formula  symmetry  case  functional  remark  result
bare bixbyite In2O3(111)  -  Cl atom (bonded to 2 In of the surface) of reacted SiH2Cl2 (split into ClH2Si (on O) and Cl (on In)), coverage 0.56 per nm²  PBEsol ΔSCF on r²SCAN+rVV10 geometries  not checked against measurements; other products may be lower  chemical shift ΔEb of the chlorine 2p3/2 binding energy relative to chlorine bonded to silicon in SiH₂Cl₂ vapour -3.05 eV
TaI dissociation (TaI* → Ta* + I*) on Al₃Ta(110), Al terminated, at an Al precoverage of 17.2 per nm²  -  cell cross-section 1.4 nm^2  r²SCAN+rVV10//rev-vdW-DF2  the same calculation in rev-vdW-DF2 missed its lab check on clean surfaces' barriers; the barrier may be far too high, as the path may not begin at the reactant's lowest pose; the surface itself rearranges; only an estimate, as no saddle converged; the top lies below the separated reactants or products  difference in gas-referenced transition-state energy between the covered and clean surfaces (covered − clean) -0.23 eV
HfO₂:(Sr,Ta) in the polar Pca2₁ phase, on 3.12% and 6.25% of cation sites respectively  -  0 GPa, Hf₂₉Ta₂SrO₆₄ quasirandom supercell, single configuration  r2SCAN  not checked against measurements  a lattice parameter 5.258 angstrom; b-axis length 5.039 angstrom; c 5.071 angstrom
OH-terminated anatase TiO₂(001) with 4.7 terminal OH groups per nm²  -  reaction O-Ti(NEtMe)3* + H2O → O-Ti(NEtMe)2(OH)* + HNEtMe (co-reactant's ligand exchange; following O-H* + Ti(NEtMe)4 → O-Ti(NEtMe)3* + HNEtMe; the grafted Ti is bonded to one O of the surface), periodic surface cell, 1.28 nm²  rev-vdW-DF2//r²SCAN+rVV10  r2SCAN+rVV10 missed its lab check on barriers; a barrierless path may exist; a higher saddle may lie on the way; the saddle covers only a later part of the step; the starting surface has a lower form  activation energy from the start of the reaction path 0.01 eV; apparent barrier referenced to separated reactants -0.72 eV; overall kinetic barrier for reaction and desorption (largest cumulative climb between any state and a later one) 0.38 eV
a-InGaZnO (In:Ga:Zn = 2:3:1)  -  Ga atom (bonded to 5 O; 2.96 Å from the defect) at an O vacancy holding one H (charge -1; as H on metal; the missing O was bonded to 2 In and 2 Ga; nearest metals In at 1.6 Å, In at 2.1 Å, Ga at 2.2 Å, Ga at 2.3 Å and Zn at 3.4 Å)  r2SCAN  such values missed their lab check; a learned potential made the glass; metals trap two of the electrons, and in HSE06 such forms are almost never as stable as charge +1  ⁷¹Ga NMR quadrupolar coupling parameter C_Q 9.7 MHz; quadrupole asymmetry parameter η 0.53
H-decorated N dangling bond with two Si neighbours near the interface of Si₃N₄ on the polar surfaces of Al₀.₂₅Ga₀.₇₅N  -  interface 1, a-Si₃N₄ on the metal face of Al₀.₂₅Ga₀.₇₅N(0001), 5.4 Å into the Si₃N₄  r2SCAN  one site in one model; a lower structure may be missing; not checked against measurements  energy cost of removing the bound H as a free atom with EF at mid-gap of Al₀.₂₅Ga₀.₇₅N 4.64 eV; H binding energy Eb (free-atom reference, positive if bound, EF at the Al₀.₂₅Ga₀.₇₅N CBM) 3.24 eV
fluorine-on-oxygen substitutional defect in amorphous indium-gallium-zinc oxide (In:Ga:Zn molar ratio of 1:3:6)  -  -  DD-PBE0  a learned potential made the glass; not checked against measurements; some of the neutral vacancies are shallow in r2SCAN, and may ionise in a larger cell  standard deviation over sites of the Fermi level, counted upwards from the conduction band minimum, at which the ion takes two electrons and parts into a neutral O vacancy and a distant ion (charge +1) 0.24 eV
single Mg adatom on the Zr(0001) surface  -  -  transition-state theory on RPBE with PBEsol's prefactor  the same calculation in r2SCAN+rVV10 missed its lab check on barriers; the program warned about an electronic state; the slab's magnetism may be an artefact; only a scale, as the barrier is under 3 kT  site-to-site jump frequency per path along the easiest direction at 25 °C 1.5e+11 s⁻¹; site-to-site jump frequency per path along the easiest direction at 100 °C 2.7e+11 s⁻¹; site-to-site jump frequency per path along the easiest direction at 250 °C 5.2e+11 s⁻¹; site-to-site jump frequency per path along the easiest direction at 400 °C 7.6e+11 s⁻¹
corundum (aluminum(III) oxide)  -  vanadium replacing Al, net magnetization 0 μB (q = +2), 1 μB (q = +1)  HSE06  such barriers missed their lab check, and real ones can be far lower  height of the crossing point above the initial-state minimum in the configuration coordinate diagram, hole capture at q = +1 0.01 eV; Marcus hole-capture barrier, q = +1 0.00 eV
zinc-blende InP  F-43m  Sr on In's site, charge -1, no free-carrier scattering, 1e20 defects/cm³  r²SCAN + T-matrix and Boltzmann transport  this method missed its lab check on dopants that give free carriers; the defect's scattering is probably a little low  phonon thermal conductivity at 300 K with defect-induced force-constant changes but no mass difference 20.7 W/(m K)
the aqueous oxidation of the Si-Si bond of SiHF-Si on an edge of a ten-atom cage cut from silicon and capped with H, as on a (100) face (a cluster model of silicon) by ClO⁻  -  3 further explicit waters, etchant at 1 mol/L, multistep oxidation  ωB97M-V/SMD//B3LYP-D4  this method missed its lab check; the change with temperature is unreliable; only the oxidant's O transfer was searched, and its Cl transfer may be much faster  Gibbs free energy barrier at 80 °C (largest rise from the reactants or any preceding minimum) 48.3 kJ mol⁻¹; log10 of the reaction rate per bond in 1/s from the Eyring equation at 80 °C with 1 M etchant 5.7
Ta at the coincidence interface of Ir(111) with Ta-terminated WC-type TaN(0001)  -  solute coverage 1 atom per 1.02 nm², 16:13 coincidence cell, 13.9° rotation, TaN strained 2.7% and 2.7%  PBEsol  the same calculation in r2SCAN missed its lab check; an idealized interface, with no sites tried inside the TaN; the conductor would break within itself first  Rice-Wang strengthening energy per solute atom (positive = strengthening, negative = embrittling), solute remaining on the Ir surface -0.31 eV